Computed values

Task: estimate the GGA-PBE result for a (103)-oriented CeRh2Si2 surface [I4/mmm, no. 139].
Answer: workfunction 3.77 eV